Simulation summary

α-cristobalite SiO2(101) with 4.9 single silanols per nm², etch step (*NH)Si(CH3)3 + HF(g) + H2O(g) → *NH2 + H2O(g) + SiF(CH3)3(g) (HF breaking the last Si-N back bond, with H2O as the proton's relay), 1.63 nm² cell; HSE06-D3(BJ)//r2SCAN+rVV10 with a ωB97M-V cluster correction (remark: not checked against measurements; a better way to the gas may need less); product desorption energy (total for both gas molecules) 1.20 eV